crystal & symmetry & system & method & electron effective mass [m_e] \\
\hline
Tl₂CdSiS₄ & I4̄2m & in the Tl₂CdGeS₄ lattice & WC & 0.39 \\